Calculated properties

According to r2SCAN, trigonal Zr19MoSb12N3Te (P312) has a calculated energy band gap of 0.00 eV.